Simulation summary

| crystal | system | functional | remark | log10(R_Ru(0001)/R_SiOCH) for uptake at 150 °C |
|---|---|---|---|---|
| clean Ru(0001) vs. methylated amorphous SiO2 as a proxy for SiOCH, with Si-CH3 and OH densities of 2.8 and 1.4 nm⁻² | initial uptake of RuO4 after the inhibitor C6H6 (100 Pa; a layer with a one-molecule gap in each cell wherever it stays), precursor at 10 Pa | transition-state theory on rev-vdW-DF2//r2SCAN+rVV10 (no better than guessing on published processes) | this method missed its lab check on sticking probabilities; first steps on ideal surfaces, not a film's selectivity; one patch of a glass that a learned potential made; the slab may have a lower form; this approach missed its lab check on selectivity; uptake on Ru(0001) may be too high; uptake on SiOCH may be too low | 13.8 |